First-principles data

r²SCAN+rVV10 gives LiSb3O7 (Pc, no. 7) a ΔEf of -1.71 eV/atom. r²SCAN predicts that TiRe2 (P-3m1) has a spin polarization of the current (negative for minority spin) of 0.0 %, a ħω_p (minimum over directions) of 6.46 eV, an ωp (maximum over directions) of 6.91 eV, a mean ρλ of 8.0 10⁻¹⁶ Ω m², a resistivity–mean free path product along the most favorable axis of 7.6 10⁻¹⁶ Ω m² and a ρ × λ (worst-case axis) of 8.2 10⁻¹⁶ Ω m².